Calculated properties

Compound & Space group & System & Functional & Remark & Result & experimental value \\
\hline
ordered Sn0.1Ge0.1Si0.8C & Pm & - & PBEsol & - & mean electron effective mass 0.33 m_e & - \\
ordered Ta0.5Nb0.5As0.5P0.5 & Imm2 & silicon substituting for arsenic (SiAs), site fraction 1/9 & PBE & - & density of states within about 0.4 eV of the Fermi level 0.265 states/eV per atom & - \\
ordered MoSe1.5Te0.5 & P3m1 & neutral molybdenum-on-selenium antisite defect (MoSe) (site 1 of 3), 24-site supercell, all Δμ = 0 relative to the elemental phases & LDA & doubtful: it includes the strain energy of another functional's geometry & formation energy 5.36 eV & - \\
MgCaLi4Si2 (11-20) surface & R3m & film thickness 4.5 Å & PBEsol & - & electron affinity 2.91 eV & - \\
HfSnS4 & C2/m & - & PBE+D3(BJ) & - & density of states within about 0.4 eV of the Fermi level 0.100 states/eV per atom & - \\
InCsI2 & P-3m1 & - & PBE & - & lowest optical phonon at the zone centre (negative if imaginary) 23.70 cm⁻¹ & - \\
GaIn2AsSb2 (0 1 0) surface & Imm2 & film thickness 13.5 Å & PBE & - & mean distance to the nearest neighbour 2.668 Å; distance between the film's outermost nuclei 11.64 Å; shortest distance between two atoms 2.615 Å & - \\
ordered Hf0.5Zr0.5GeO4 & C2 & neutral oxygen vacancy (VO) (site 2 of 2), 24 atoms/cell & HSE06@PBE & - & calculated widest gap near the Fermi level 4.051 eV; calculated gap between filled and empty levels 4.051 eV & - \\
Al5Ag (1 0 0) surface & C2/m & film thickness 14.0 Å & optB86b-vdW & - & density of states within about 0.2 eV of the Fermi level 0.390 states/eV per atom & - \\
face-centered cubic Ti & - & neutral titanium self-interstitial (Ti(i)), 36 atoms/cell & PBEsol & - & density of states within about 0.4 eV of the Fermi level 1.575 states/eV per atom & - \\
ScAuGa & P63mc & (11-20) surface, 8.9 Å film & PBE & - & surface energy 1.34 J/m2 & - \\
orthorhombic GeSe & - & nanosheet, 4-layer-thick film & rev-vdW-DF2 & doubtful & cleavage energy 0.44 J/m2 & - \\
ordered Hf0.5Zr0.5Si & - & thin film exposing the (001) face, film thickness ~12 Å, plane indexed on the ordered lattice, Ti replacing the outermost Zr atoms & r2SCAN & - & density of states within about 0.2 eV of the Fermi level 0.553 states/eV per atom & - \\
bcc K (1 1 1) surface & - & film thickness 16.6 Å & PBEsol & doubtful: it includes the strain energy of another functional's geometry & surface energy 0.15 J/m2 & K (bcc, Im-3m): mean surface energy = 0.149 J/m² \\
YSc4N5 & R-3m & C substituting for N (site 2 of 3), 1 in 15 & PBE & doubtful: it includes the strain energy of another functional's geometry & substitution energy 3.88 eV & - \\
Cu3Ni2 & C2/m & - & MACE-MPA-0 (machine-learned potential) & without LO-TO splitting & highest zone-center phonon frequency 244 cm-1 & - \\
MoTiN2 (10-10) surface & P-3m1 & film thickness 9.8 Å & LDA & - & density of states within about 0.2 eV of the Fermi level 0.443 states/eV per atom & - \\
SiS2 & P42/nmc & nanosheet, 3-layer-thick film & HSE06@PBE & - & ionization energy 6.26 eV & - \\
ordered NaBr0.75Cl0.25 & Pm-3m & - & PET-OMAD-S (machine-learned potential) & - & volume 25.2 Å³/atom & - \\
ordered Sn0.5Ge0.5S0.5Te0.5 & Cm & - & BLYP & doubtful: it includes the strain energy of another functional's geometry & formation energy -0.18 eV/atom & - \\
Au & Fm-3m & - & PBEsol & - & density of states within about 0.4 eV of the Fermi level 0.304 states/eV per atom; shear modulus (Hill average) 24.27 GPa; elastic constant C44 35.32 GPa & shear modulus = 28 GPa (fcc, polycrystal), C44 = 41.5 GPa (fcc, single crystal, 298 K, adiabatic) \\
rhombohedral Ni3S2 (10-11) surface & - & film thickness 12.2 Å & r2SCAN & doubtful: it includes the strain energy of another functional's geometry & surface energy 0.83 J/m2 & - \\
ScInN2 & - & (010) film, about 9 Å thick, with Y for the outermost Sc & LAK & - & electron affinity 1.90 eV & - \\
ZrSiC2 & R3m & neutral Si vacancy, 28-atom cell & r2SCAN & - & mean outward shift of the defect site's first shell of neighbours 0.447 Å; largest shift of a host atom 0.534 Å & - \\